Simulation summary

Within PBEsol, a Hg substitutional on Au (HgAu) in PtAu in P-6m2 (1 in 18) is found to have a cell length a of 2.783 angstrom, a c lattice constant of 4.786 angstrom, a mean distance between the dopant and its 12 nearest neighbours of 2.842 angstrom and a per-atom volume change ΔV/V0 of 0.303 %.

Within PBEsol, a Pb substitutional on As (PbAs) (next to 3 Hf and 6 Ru) in Hf₃Ru₃As₂P in P3 (1 in 6) is found to have a cell length a of 6.469 angstrom, a c lattice constant of 3.939 angstrom, a mean distance between the dopant and its 9 nearest neighbours of 2.737 angstrom and a per-atom volume change ΔV/V0 of 2.581 %.

La₂ScAlO₆ in R-3 was studied in PBE, where its cell length a equals 5.615 angstrom and its c lattice constant equals 13.53 angstrom.

Within PBEsol, aluminum antimonide in I-4m2 is found to have a cell length a of 5.426 angstrom, a c lattice constant of 3.090 angstrom, a volumetric mass density of 5.429 g/cm3, an average nearest-neighbor distance of 2.821 angstrom and a closest atom–atom distance of 2.821 angstrom. Measurements on AlSb (cubic, F-43m) find a density of 4.26 g/cm³ (298 K).

A sheet of BiSb3Te6 was studied in PBE, where its cell length a equals 4.328 angstrom, its unit cell dimension b equals 7.503 angstrom and its height difference Δz between the highest and lowest atoms equals 7.472 angstrom.

In3AsSb2 in Cmc21 was studied in PBE, where its cell length a equals 5.921 angstrom, its unit cell dimension b equals 6.274 angstrom, its c lattice constant equals 18.00 angstrom, its volumetric mass density equals 6.586 g/cm3, its average nearest-neighbor distance equals 2.860 angstrom and its average distance from Sb to its 6 nearest neighbors equals 3.075 angstrom.

A Si substitutional on Sb (SiSb) (site 2 of 2) in Ge₃Sb₂Se₆ in R3m (16.7% Si) was studied in rVV10, where its cell length a equals 4.002 angstrom, its c lattice constant equals 62.02 angstrom, its mean distance between the dopant and its 6 nearest neighbours equals 2.845 angstrom and its per-atom volume change ΔV/V0 equals -1.351 %.

Within r²SCAN, a N substitutional on O (NO) (next to 3 Mg and 1 Zn) in ordered Mg₀.₅Zn₀.₅O in P3m1 (1 in 18) is found to have a cell length a of 3.283 angstrom, a c lattice constant of 5.082 angstrom, a mean distance between the dopant and its 4 nearest neighbours of 2.016 angstrom and a per-atom volume change ΔV/V0 of 0.459 %.